| crystal | symmetry | system | theory | c-axis resistivity–mean free path product [10⁻¹⁶ Ω m²] |
|---|---|---|---|---|
| Ga<sub>2</sub>LuGe<sub>2</sub> | I4/mmm, tetragonal | - | r2SCAN | 30.95 |
| Sn<sub>2</sub>NiBaGe | I4mm, tetragonal | lattice fixed to that of SrNiSn<sub>2</sub>Ge | r2SCAN | 25.27 |
| W<sub>2</sub>NbZrGe<sub>2</sub> | P4mm, tetragonal | - | r2SCAN | 20.73 |
| CuRhYSi<sub>2</sub> | I-4m2, tetragonal | - | r2SCAN | 7.674 |
| NiSrSi | P4/nmm, tetragonal | - | r2SCAN | 28.07 |
| PdPtGe | P4/nmm | - | r2SCAN | 57.47 |
| TaPd2 | I4/mmm | - | PBEsol | 13.93 |
| Lu<sub>3</sub>N<sub>2</sub> | R-3m, rhombohedral | - | r2SCAN | 62.36 |
| Pt<sub>2</sub>TiZrCa | I-4m2, tetragonal | - | r2SCAN | 14.36 |
| YBa<sub>3</sub> | P-6m2, hexagonal | - | PBEsol | 44.93 |
| VAgGa | P4/nmm | - | r2SCAN | 87.54 |
| AlMoC | P4/nmm, tetragonal | - | PBEsol | 21.58 |